First-principles data

| Formula | Space group | Method | Remark | Result |
|---|---|---|---|---|
| SrSi | Pnma | r²SCAN | doubtful | electron-phonon coupling constant λ 0.137; electrons' mean free path at 300 K 14.76 nm |
| intermetallic Ta$_2$Ni$_4$Al$_3$Ga$_3$ | I4/mmm | MACE-MPA-0 (machine-learned potential) | - | lowest optical phonon at the zone centre (negative if imaginary) 84.64 cm⁻¹ |